Simulation summary

Pd4GeSi3 (space group Pm), ε_biax = -1% in the (010) plane by RPBE → density of electronic states g(E) within roughly 0.2 eV on either side of the Fermi level 0.241 states/eV per atom
Ca2AgGe (space group Amm2) by PET-OMat-S (machine-learned potential) → formation energy per atom -0.4 eV/atom